Simulation summary

With r2SCAN + Landauer transport, we obtain for the Si-doped Σ9 (114)[11̄0] symmetric tilt grain boundary in bcc Mo (substituting for Mo, 2.37 solute atoms per nm²) (remark: this method missed its lab check on pure metals' clean boundaries) a specific resistance added to the clean boundary's of -0.032 fΩ m², a specific resistance of 0.858 fΩ m², a mean electron reflection probability of 51.3 % and a Landauer conductance per area of 0.5980 ×10¹⁵ S/m².
With PBEsol + Landauer transport, we obtain for Cl substituting for Sc at the Σ5 (310)[001] symmetric tilt grain boundary in L12 Al3Sc (0.95 solute atoms per nm²) (remark: the same calculation in r2SCAN missed its lab check on pure metals' clean boundaries; may not be converged) a specific resistance added to the clean boundary's of 0.2 fΩ m², a specific resistance of 1.96 fΩ m², a mean electron reflection probability of 53.2 % and a Landauer conductance per area of 0.2721 ×10¹⁵ S/m².
Calculations on Al occupying the Ni sublattice at the Σ9 (221)[11̄0] symmetric tilt boundary of CsCl-structured NiAl (4.06 solute atoms per nm²) with r2SCAN + Landauer transport (remark: this method missed its lab check on pure metals' clean boundaries; a lower structure may exist; may not be converged) yield a specific resistance added to the clean boundary's of -0.060 fΩ m², a specific resistance of 1.06 fΩ m², a mean electron reflection probability of 52.8 % and a Landauer conductance per area of 0.4999 ×10¹⁵ S/m².
Calculations on the Ni-decorated (101̄1)[12̄10] symmetric tilt grain boundary in hcp Ru (substituting for Ru, 2.53 solute atoms per nm²) with LAK + Landauer transport (remark: the same calculation in r2SCAN missed its lab check on pure metals' clean boundaries; may not be converged) yield a specific resistance added to the clean boundary's of 0.095 fΩ m², a specific resistance of 0.383 fΩ m², a mean electron reflection probability of 38.4 % and a Landauer conductance per area of 1.002 ×10¹⁵ S/m².
With r2SCAN + Landauer transport, we obtain for Mn at the Σ11 (113)[11̄0] STGB in fcc Rh (substituting for Rh, 8.35 solute atoms per nm²) (remark: this method missed its lab check on pure metals' clean boundaries; what a magnetic solute adds depends strongly on the functional; may not be converged) a specific resistance added to the clean boundary's of 0.318 fΩ m², a specific resistance of 0.512 fΩ m², a mean electron reflection probability of 54.7 % and a Landauer conductance per area of 1.067 ×10¹⁵ S/m².
With LAK + Landauer transport, we obtain for Ag at the (221)[11̄0] Σ9 STGB of fcc Cu (substituting for Cu, 5.21 solute atoms per nm²) (remark: the same calculation in r2SCAN missed its lab check on pure metals' clean boundaries; the solute changed the boundary's structure) a specific resistance added to the clean boundary's of -0.026 fΩ m², a specific resistance of 0.227 fΩ m², a mean electron reflection probability of 20.5 % and a Landauer conductance per area of 0.9038 ×10¹⁵ S/m².
With LDA + Landauer transport, we obtain for Co at the Σ11 (113)[11̄0] STGB in fcc Ir (substituting for Ir, 2.72 solute atoms per nm²) (remark: the same calculation in r2SCAN missed its lab check on pure metals' clean boundaries; the functionals differ widely on the added resistance; what a magnetic solute adds depends strongly on the functional; may not be converged) a specific resistance added to the clean boundary's of 0.039 fΩ m², a specific resistance of 0.315 fΩ m², a mean electron reflection probability of 39.3 % and a Landauer conductance per area of 1.248 ×10¹⁵ S/m².
With r2SCAN + Landauer transport, we obtain for S substituting for Ti at the (011) twin boundary in C54 TiSi2 (3.53 solute atoms per nm², with a the shortest axis and c the longest) (remark: this method missed its lab check on pure metals' clean boundaries; may not be converged) a specific resistance added to the clean boundary's of 1.15 fΩ m², a specific resistance of 1.98 fΩ m², a mean electron reflection probability of 54.7 % and a Landauer conductance per area of 0.2767 ×10¹⁵ S/m².
Calculations on the CsCl-type RuAl Σ3 (111)[11̄0] symmetric tilt boundary with Cu replacing Al (1.62 solute atoms per nm²) with LAK + Landauer transport (remark: the same calculation in r2SCAN missed its lab check on pure metals' clean boundaries; may not be converged) yield a specific resistance added to the clean boundary's of -0.11 fΩ m², a specific resistance of 1.42 fΩ m², a mean electron reflection probability of 66.2 % and a Landauer conductance per area of 0.4676 ×10¹⁵ S/m².
Calculations on the bcc W Σ3 (111)[11̄0] symmetric tilt GB with C at the boundary (interstitial, 1.44 solute atoms per nm²) with r2SCAN + Landauer transport (remark: this method missed its lab check on pure metals' clean boundaries; may not be converged) yield a specific resistance added to the clean boundary's of -0.11 fΩ m², a specific resistance of 1.36 fΩ m², a mean electron reflection probability of 53.5 % and a Landauer conductance per area of 0.3930 ×10¹⁵ S/m².